First-principles data

single Ag adatom at a close-packed step of Al(100)
functional: r2SCAN+rVV10
remark: this method missed its lab check on metal adatoms
adsorption energy of the adatom attached to the step from the lower terrace, free-atom reference (negative = bound): -3.093 eV